Calculations on an In atom (bonded to 6 O; 3.60 Å from the defect) at interstitial H (charge -1; as H on metal; nearest metals Zn at 1.6 Å, In at 2.0 Å, In at 2.7 Å, Ga at 3.1 Å and In at 3.4 Å) in amorphous In-Ga-Zn oxide (In:Ga:Zn = 3:1:1) with LAK on r2SCAN geometries (remark: such values missed their lab check, which had only other elements; a learned potential made the glass; usually not the lowest form at this charge) yield a C_Q(¹¹⁵In) of 128 MHz.

With LAK on r2SCAN geometries, we obtain for an In atom (bonded to 6 O; 3.87 Å from the defect) at interstitial H (charge -1; as a hydroxyl; nearest metals Ga at 2.4 Å, Ga at 2.4 Å, Zn at 2.6 Å, Ga at 3.2 Å and Ga at 3.3 Å) in amorphous InGaZnO4 cooled from the melt at 3 K/ps (remark: such values missed their lab check, which had only other elements; a learned potential made the glass; it may ionize in a larger cell; metals trap two of the electrons, and in HSE06 such forms are almost never as stable as charge +1) a C_Q(¹¹⁵In) of -254 MHz.

Calculations on an In atom (bonded to 6 O at 2.06 to 2.63 Å) in amorphous indium gallium oxide with an atomic In:Ga ratio of 1:2 (quenched structure 6, no defects) with LAK on r2SCAN geometries (remark: such values missed their lab check, which had only other elements; a learned potential made the glass) yield a C_Q(¹¹⁵In) of -246 MHz.

With LAK on r2SCAN geometries, we obtain for an In atom (bonded to 5 O at 2.07 to 2.28 Å) (the lower in coupling of 2 such) in amorphous In-Zn oxide (In:Zn = 1:2) (defect-free, quenched sample 6) (remark: such values missed their lab check, which had only other elements; a learned potential made the glass) a C_Q(¹¹⁵In) of -192 MHz.

With r2SCAN, we obtain for an In atom (bonded to 4 O; 3.57 Å from the defect) at interstitial H (charge +1; as a hydroxyl; nearest metals Ga at 2.4 Å, Ga at 2.5 Å, Ga at 3.2 Å, Ga at 3.2 Å and In at 3.5 Å) in amorphous indium gallium zinc oxide with an atomic ratio of In:Ga:Zn = 2:3:1 (remark: such values missed their lab check, which had only other elements; a learned potential made the glass; includes a lasting rearrangement of the glass; the sign means little, as η is near 1) a C_Q(¹¹⁵In) of 201 MHz and an asymmetry parameter η of the electric field gradient tensor of 0.98.

Calculations on an In atom (bonded to 5 O and 1 H; to 6 O without the defect; 2.20 Å from the defect) at an O vacancy holding one H (charge +1; as H on metal; the missing O was bonded to 4 In; nearest metals In at 2.1 Å, In at 2.2 Å, In at 2.4 Å, In at 2.8 Å and Zn at 3.7 Å) in amorphous indium zinc oxide with an atomic In:Zn ratio of 2:1 with LAK on r2SCAN geometries (remark: such values missed their lab check, which had only other elements; a learned potential made the glass; the structure isn't a minimum in HSE06) yield a C_Q(¹¹⁵In) of 295 MHz.

Calculations on an In atom (bonded to 5 O at 2.02 to 2.27 Å) in amorphous indium gallium oxide with an atomic In:Ga ratio of 1:1 (quenched structure 6, no defects) with r2SCAN with semicore states (remark: such values missed their lab check, which had only other elements; a learned potential made the glass) yield a C_Q(¹¹⁵In) of 282 MHz.

Calculations on an In atom (bonded to 6 O; 3.71 Å from the defect) at an O vacancy holding one H (charge -1; as H on metal; the missing O was bonded to 2 In and 1 Ga; nearest metals In at 1.6 Å, In at 2.1 Å, Ga at 2.4 Å, Zn at 3.6 Å and In at 3.9 Å) in amorphous indium gallium zinc oxide with an atomic ratio of In:Ga:Zn = 10:1:1 with LAK on r2SCAN geometries (remark: such values missed their lab check, which had only other elements; a learned potential made the glass; it may ionize in a larger cell; metals trap two of the electrons, and in HSE06 such forms are almost never as stable as charge +1) yield a C_Q(¹¹⁵In) of -147 MHz.

Calculations on an In atom (bonded to 5 O at 2.05 to 2.39 Å) in amorphous indium zinc oxide with an atomic In:Zn ratio of 5:1 (quenched structure 3, no defects) with r2SCAN with semicore states (remark: such values missed their lab check, which had only other elements; a learned potential made the glass) yield a C_Q(¹¹⁵In) of -341 MHz.

Calculations on an In atom (bonded to 4 O; to 6 O without the defect; 3.44 Å from the defect) at an O vacancy (charge +2; the missing O was bonded to 1 In and 2 Ga; nearest metals Ga at 2.1 Å, Ga at 2.3 Å, In at 3.2 Å, In at 3.4 Å and Ga at 3.5 Å) in amorphous In-Ga-Zn oxide (In:Ga:Zn = 1:2:1) with r2SCAN (remark: such values missed their lab check, which had only other elements; a learned potential made the glass; the structure isn't a minimum in HSE06; includes a lasting rearrangement of the glass) yield a C_Q(¹¹⁵In) of -235 MHz and an asymmetry parameter η of the electric field gradient tensor of 0.11.

With LAK on r2SCAN geometries, we obtain for an In atom (bonded to 6 O at 2.12 to 2.31 Å) (the lower in coupling of 2 such) in amorphous In2O3 (a-In2O3) (quenched structure 6, no defects) (remark: such values missed their lab check, which had only other elements; a learned potential made the glass) a C_Q(¹¹⁵In) of -155 MHz.

With LAK on r2SCAN geometries, we obtain for an In atom (bonded to 6 O at 2.06 to 2.35 Å) in amorphous In-Ga oxide (In:Ga = 3:1) (defect-free, quenched sample 7) (remark: such values missed their lab check, which had only other elements; a learned potential made the glass) a C_Q(¹¹⁵In) of 134 MHz.